Calculated properties

According to r²SCAN, a Ga atom (bonded to 4 O at 1.80 to 1.90 Å) in low-density a-InGaZnO4 model with ρ = 4.75 g·cm⁻³ (defect-free, quenched sample 6) (remark: such values missed their lab check; a learned potential made the glass) has a quadrupole coupling C_Q of ⁷¹Ga of -18.2 MHz and a field-gradient asymmetry η of 0.08.